At the HSEsol level, Na12Au2CuAgO8 (space group Amm2) (-3% biaxial strain in the (001) plane, other dimensions held) shows a calculated minimum direct energy gap of 3.028 eV.

At the DFT (PBEsol) level, ordered Ge0.5Sn0.5O2 (space group Cmmm, #65) (-1.5% uniaxial strain along [010]) shows a calculated minimum direct energy gap of 1.000 eV.